r²SCAN predicts that Mo4Y2O15(100) surface (P21/c) has an E_vac − E_VBM of 8.42 eV.